Computed values

LiAgF2 in R-3m, -3% uniaxial strain along [1-100], other dimensions held; RPBE; electron effective mass m*: 1.06 m0